DFT results

With LAK, we obtain for CaGe2Zn2 (I4/mmm, No. 139) (crystal structure from r2SCAN) a ρ₀λ product along a (constant mean free path approximation) of 23.4 ×10⁻¹⁶ Ω m², a ρλ along the c axis at constant λ of 28.6 ×10⁻¹⁶ Ω m² and a ρ·λ (constant-MFP model, with ρ taken as 3/Tr σ) of 24.9 ×10⁻¹⁶ Ω m².
Calculations on the reaction HI* → H* + I* on Al-terminated θ-CuAl2(001) precovered with 13.7 O per nm² (supercell area of 1.46 nm²) with harmonic transition-state theory on optB88-vdW//rev-vdW-DF2 (remark: the same calculation in rev-vdW-DF2 missed its lab check on clean surfaces' barriers; the surface itself rearranges; the layer rearranges into a lower form than its reference; an adsorbed state may be short-lived; the layer has a lower arrangement that the search missed; the barrier may be far too high, as the path may not begin at the reactant's lowest pose; the saddle has no imaginary mode on a rigid slab; counts from the reactant's rearranged layer; the top may be too high, as its layer is in a higher form than the reactant's; may include a further rebuilding of the surface; the saddle is mainly another motion than the bond's breaking; the reactant is unbound in this method, so this means little) yield a log10 of the forward rate constant in s⁻¹ at 200 °C of 1.0, a log10 of the forward rate constant in s⁻¹ at 300 °C of 2.9 and a log10 of the forward rate constant in s⁻¹ at 400 °C of 4.3.
With LAK on r2SCAN geometries, we obtain for an O atom (bonded to 4 Zn; 3.25 Å from the defect) at an O vacancy (charge 0; the missing O was bonded to 1 In and 3 Zn; nearest metals In at 1.9 Å, Zn at 2.0 Å, Zn at 2.5 Å, Zn at 2.6 Å and Zn at 3.3 Å) in a-InZnO (In:Zn = 1:2) (remark: such values missed their lab check; a learned potential made the glass; the structure isn't a minimum in HSE06; includes a lasting rearrangement of the glass; the sign means little, as η is near 1) a ¹⁷O C_Q of -2.38 MHz.
With optB88-vdW//rev-vdW-DF2, we obtain for CH2CNCH2(ads) → CH2CN(ads) + CH2(ads) on IrSi(011) with Si termination, axes b < a < c (remark: not checked against measurements) an energy change of the surface reaction, each species adsorbed on its own of -0.33 eV.
With HSE06 (partly with r2SCAN force constants) + T-matrix and Boltzmann transport, we obtain for a vacant O lattice site in indium gallium zinc oxide (R3m, No. 160) (ordered model, O site with 1 Ga and 3 Zn neighbors, q = +2, defect density 1e20 cm⁻³, without phonon-carrier scattering) (remark: the same calculation in r2SCAN missed its lab check on dopants that give free carriers; the defect's scattering is probably a little low; the real, disordered material conducts heat much less well; a lower structure may have been missed; this charge state may not be the stable one) a mean defect-induced phonon scattering rate at 0.5 THz of 0.083 ns⁻¹, a mean defect-induced phonon scattering rate at 1 THz of 1.3 ns⁻¹, a mean defect-induced phonon scattering rate at 1.5 THz of 7.1 ns⁻¹, a mean defect-induced phonon scattering rate at 2 THz of 42 ns⁻¹, a mean defect-induced phonon scattering rate at 3 THz of 89 ns⁻¹ and a mean defect-induced phonon scattering rate at 4 THz of 73 ns⁻¹.
Calculations on Si (Fd-3m) with Sn on 0.781% of the Si sites (3.9×10²⁰ cm⁻³) (periodic array of neutral dopants, at the undoped r2SCAN lattice) with DFT (r2SCAN) yield a mean stress-free linear lattice strain of 0.155 % and a (Δa/a)/N_dopant of 4.01 Å^3.
With harmonic transition-state theory on optB88-vdW//rev-vdW-DF2, we obtain for the reaction Rh(hfac)(CO)* → Rh(hfac)* + CO* on Rh(111) (hfac: hexafluoroacetylacetonate) (remark: the same calculation in rev-vdW-DF2 missed its lab check on barriers) a log10 of the forward rate constant in s⁻¹ at 200 °C of 7.4, a log10 of the forward rate constant in s⁻¹ at 300 °C of 8.3, a log10 of the forward rate constant in s⁻¹ at 400 °C of 8.9 and a log₁₀(k_−1/s⁻¹), reverse step, per site with θ = 1 for each reacting adsorbate, T = 300 °C of 10.5.
With harmonic transition-state theory on rev-vdW-DF2, we obtain for the IrCl3 + Zn → IrCl2 + ZnCl reaction with all species adsorbed on Ir(111) (remark: this method missed its lab check on barriers; a bond is so stretched that an adsorbate may be little more than its pieces; the saddle is only one stage's, and another may be higher; DFT didn't follow the whole path) a log₁₀(k_−1/s⁻¹), reverse step, per site with θ = 1 for each reacting adsorbate, T = 300 °C of 5.9.
Calculations on the rock-salt TiN(001) / L12 Al3Sc(111) junction (listed from the bottom up, matched at 10:3 surface cells, strained by up to 1.8%, close-packed rows parallel) with r2SCAN + Landauer transport (remark: this method missed its lab check on sharp joins of pure metals; an idealized interface) yield a resistance-area product of 2.80 fΩ m², an average reflection probability for electrons incident from the lower TiN of 78.7 %, a R̄ (incident from the upper Al3Sc) of 55.5 % and a Landauer conductance per unit area of 0.2399 ×10¹⁵ S/m².
Calculations on the aqueous cleavage of the Hf-O bond of HfF3-OSi(OH)3 (a cluster model of a silicate of Hf) by OH⁻ (3 further explicit waters, etchant at 1 mol/L, hydrolysis) with r2SCAN-D4/SMD//B3LYP-D4 (remark: this method missed its lab check; rough, as its top isn't a saddle; the metal has fewer neighbors than in many solids, so may react far more easily than its film; the metal may hold too few waters; ωB97M-V's barriers on metals are below measured ones; forms with a further bridge, which can be much lower, were left out) yield a largest free energy barrier at 25 °C measured from the reactants or any preceding minimum of 50.6 kJ/mol and a log10 of the reaction rate per bond in 1/s from the Eyring equation at 25 °C with 1 M etchant of 3.9.
With scalar-relativistic r2SCAN, we obtain for an isolated neutral Ge–In atom pair (lowest-energy state found, classical scattering from the repulsive branch, Ge incident on In at rest, as a function of laboratory energy) (remark: not checked against measurements; the basis may hold a barely bound electron too tightly) a nuclear contribution to the stopping cross section at 4898 eV of 1970 eV Å².
With LAK + defect scattering theory, we obtain for B on a lattice site in copper (Fm-3m, No. 225) a residual resistivity per atomic percent in the dilute limit of 2.92 μΩ cm per at.%.
Calculations on monoclinic (P21/c) ZrO2 with Sr on 3.12% of the cation sites and compensating vacancies on 1.56% of the O sites (stress-free, one quasi-random Zr31SrO63 cell) with r2SCAN+rVV10 (remark: not checked against measurements) yield a minimum pseudocubic lattice parameter of 5.138 Å, an intermediate-length cell edge in the pseudocubic setting of 5.244 Å and a max(apc, bpc, cpc) of 5.303 Å.
Calculations on dissociation of adsorbed WO2Cl into WO2* and Cl* on Si-terminated t-WSi2(112) (tetragonal) with harmonic transition-state theory on RPBE//rev-vdW-DF2 (remark: the saddle has no imaginary mode on a rigid slab; the surface itself rearranges) yield a log10 of the forward rate constant in s⁻¹ at 200 °C of 7.6, a log10 of the forward rate constant in s⁻¹ at 300 °C of 8.4 and a log10 of the forward rate constant in s⁻¹ at 400 °C of 9.0.
With transition-state theory on RPBE//r2SCAN+rVV10, we obtain for the reaction O-Hf(C5H5)(NMe2)2* + H → O-Hf(C5H5)(NMe2)* + HNMe2 (ligand's removal by a hydrogen atom; following O-H* + HfCp(NMe2)3 → O-Hf(C5H5)(NMe2)2* + HNMe2; the grafted Hf is bonded to one O of the surface) on α-cristobalite SiO2(101) surface with a single-silanol density of 4.9 nm⁻² (1.63 nm² supercell) (remark: not checked against measurements) a log10 of the rate in s⁻¹ per unoccupied site for gas-phase reactant at 1 Torr crossing the barrier at 100 °C of 5.5, a log10 of the rate in s⁻¹ per unoccupied site for gas-phase reactant at 1 Torr crossing the barrier at 200 °C of 5.4, a log10 of the rate in s⁻¹ per unoccupied site for gas-phase reactant at 1 Torr crossing the barrier at 300 °C of 5.3 and a log10 of the rate in s⁻¹ per unoccupied site for gas-phase reactant at 1 Torr crossing the barrier at 400 °C of 5.2.
Calculations on the gas-phase silylation TaF5 + SiH4 → Ta(SiH3)F4 + HF with CCSD(T)//ωB97X-D3(BJ) (remark: not checked against measurements) yield an enthalpy change of the reaction at 298 K of 174.0 kJ/mol.
With PBEsol on rescaled r2SCAN geometries, we obtain for a free-standing 0.86 nm thick (0001) film of Os (P63/mmc) (4 atomic layers) (remark: not checked against measurements) an energy per atom relative to the bulk crystal at 0 K of 0.685 eV/atom and an energy relative to bulk, normalised to the nominal surface area (T = 0 K) of 3.40 J m⁻².
With scalar-relativistic r2SCAN, we obtain for an isolated pair of neutral He and Rh atoms (lowest electronic state found, spin-unrestricted) a Nα − Nβ at R = 1.3 Å of 1, a Nα − Nβ at R = 1.4 Å of 1, a Nα − Nβ at R = 1.5 Å of 1, a Nα − Nβ at R = 1.6 Å of 1, a Nα − Nβ at R = 2 Å of 3 and a Nα − Nβ at R = 2.2 Å of 3.
Calculations on Ru(EtCp)2 adsorbed on Ru(0001) with rev-vdW-DF2 yield a nearest surface Ru distance from adsorbate C of 2.36 Å, a nearest surface Ru distance from adsorbate H of 1.98 Å, a max. C-C bond length (adsorbate) of 1.53 Å, a r_max(Ru–C), adsorbate-internal bonds of 2.23 Å and a C–H bond length in the adsorbate of 1.14 Å.
Calculations on a ligand-transfer intermediate in the gas-phase reaction ZrCl4 + Al(C2H5)3 → Zr(C2H5)Cl3 + Al(C2H5)2Cl (singlet, with both the reactant and the product bonds) with r2SCAN-D4//ωB97X-D3(BJ) (remark: not checked against measurements) yield a H(298 K) − ΣH(free reactants, 298 K) of -82.5 kJ/mol.
With r2SCAN+rVV10//rev-vdW-DF2, we obtain for the (210) surface of titanium monosilicide (Pnma, No. 62) (outer planes as cut: Ti2/Si2/Si2/Ti2 at depths of 0.0/0.1/1.8/1.9 Å, axes: 6.5 × 3.6 × 5.0 Å) (remark: not checked against measurements) a work function of 3.92 eV.
With transition-state theory on optB88-vdW//r2SCAN+rVV10, we obtain for the reaction N-H* + SiH4 → N-SiH3* + H2 on amorphous Si3N4 with 4.3 NH2 and 4.3 NH per nm² (1.16 nm² cell, gas at 10 Pa) (remark: r2SCAN+rVV10 missed its lab check on sticking probabilities; its edge-sharing tetrahedra may be unusually reactive; one patch of a glass that a learned potential made; the saddle may be that of another motion; the slab has a lower form) a log10 of the net turnover frequency in s⁻¹ at 150 °C, neglecting competing reactions of -12.8, a log10 of the net turnover frequency in s⁻¹ at 250 °C, neglecting competing reactions of -10.2, a log10 of the net turnover frequency in s⁻¹ at 350 °C, neglecting competing reactions of -8.5 and a log10 of the net turnover frequency in s⁻¹ at 450 °C, neglecting competing reactions of -7.2.
Calculations on an isolated pair of neutral Ag and Ir atoms (lowest electronic state found, classical scattering by the repulsive part of the potential, by centre-of-mass energy) with scalar-relativistic ωB97M-V (remark: not checked against measurements) yield a transport cross section at 100 eV of 5.31 Å², a transport cross section at 300 eV of 3.48 Å², a transport cross section at 1000 eV of 2.05 Å² and a transport cross section at 3000 eV of 1.17 Å².
Calculations on MoO(OH)Cl2* dissociation to MoO2Cl2* + H* at the (110) surface of molybdenum with optB88-vdW//rev-vdW-DF2 (remark: the same calculation in rev-vdW-DF2 missed its lab check) yield an activation energy from the adsorbed reactant of 0.58 eV.